First-principles data

compound & symmetry & theory & average volume per atom [Å³ per atom] \\
\hline
Sc$_{4}$CoPd$_{3}$Bi$_{4}$ & P$\bar{4}$3m, cubic & r2SCAN+rVV10 & 21.6 \\